{"compound": "amorphous SiO2 surface with an OH density of 4.1 nm⁻²", "system": "reaction C2H3O2* + H2 → AcOH + H* at a full inhibitor layer of acetic acid (bound by AcOH + OH* → C2H3O2* + H2O; 3.4 per nm²), 1.45 nm² supercell", "method": "ωB97M-V//r²SCAN+rVV10", "remark": "r2SCAN+rVV10 missed its lab check on layers' densities and losses; one patch of a glass that a learned potential made; the slab has a lower form", "energy barrier with respect to the adsorbed state [eV]": 1.88, "E_TS relative to the separated reactants [eV]": 1.76, "reaction energy with the products still adsorbed, referenced to the separated reactants [eV]": 0.62, "reaction energy to the fully separated products, referenced to the separated reactants [eV]": 1.14, "energy required to desorb the gaseous product [eV]": 0.52}
{"compound": "a-InGaZnO4", "system": "Zn atom (bonded to 4 O; 3.68 Å from the defect) at an O vacancy (charge 0; the missing O was bonded to 2 Ga and 1 Zn; nearest metals Ga at 1.4 Å, Ga at 1.5 Å, Zn at 2.8 Å, In at 2.9 Å and In at 3.4 Å)", "method": "HSE06 on r²SCAN geometries", "remark": "such values missed their lab check; a learned potential made the glass; includes a lasting rearrangement of the glass", "electric quadrupole interaction constant C_Q(⁶⁷Zn) [MHz]": 25.0}